{"formula": "ThCoB4", "sg": "P4/mmm", "xc": "r2SCAN", "ρ [g/cm3]": 8.79, "cohesive energy per atom [eV atom⁻¹]": 6.53, "DOS at the Fermi level [per eV per atom]": 0.309}
{"formula": "columbite-type tin(IV) oxide", "xc": "r2SCAN+rVV10", "magnetization M [μB/atom]": 0.00}